{"formula": "(2×2) phase of fcc-site O on Ir(111) at 1/4 ML coverage", "case": "Sn atom (in ClSn; bonded to Cl, and to 3 Ir of the surface) of reacted SnCl4 (split into ClSn (on Ir) and 3 × Cl (on Ir)), coverage 0.98 per nm²", "xc": "r2SCAN ΔSCF on r2SCAN+rVV10 geometries", "remark": "its lab check passed, but had no case like this; its calibration, in a metal, may not carry over; other products may be lower", "core-level Sn 3d5/2 binding energy (from the Fermi level, calibrated to one measured line) [eV]": 485.66}
{"formula": "hydroxylated rutile SnO2(110) with 4.7 terminal and 4.7 bridging OH per nm²", "case": "Sn atom (in C2H8NOSn; bonded to O and N, and to 3 O of the surface) of the adsorbed product of the step (O)2Sn(NMe2)2* + H2O → (O)2Sn(NMe2)(OH)* + HNMe2 (earlier: Sn(NMe2)4 binds at O-H and loses NMe2 as HNMe2, then the grafted group loses NMe2 as HNMe2 to another O-H), coverage 0.78 per nm²", "xc": "r2SCAN ΔSCF on r2SCAN+rVV10 geometries", "remark": "its lab check passed, but had no case like this; one NMe2 had taken a further hydrogen beforehand, which the equation doesn't show; its calibration, in a metal, may not carry over; the product may have lower forms", "core-level Sn 3d5/2 binding energy (from the vacuum level of the adsorbate-free surface, calibrated to one measured line) [eV]": 492.52}